Simulation summary

Calculations on As substituting for Ga near the interface of Al2O3 with the cation-terminated In0.5Ga0.5As(001) surface (3.1 Å deep in In0.5Ga0.5As, measured from interface 1 (upper cation-terminated (001) face of In0.5Ga0.5As against Al2O3), 4 As neighbours) with DFT-HSE06 (remark: one site in one model; this method missed its lab check) yield a vertical level above valence band of In0.5Ga0.5As (charge +2 to +1) of 0.49 eV, a relaxation energy after the vertical transition (charge +2 to +1) of 0.26 eV, a vertical level above valence band of In0.5Ga0.5As (charge +1 to +2) of -0.03 eV, a relaxation energy after the vertical transition (charge +1 to +2) of 0.26 eV and a mass-weighted displacement ΔQ between the charge states (+2/+1) of 3.2 amu^½ Å.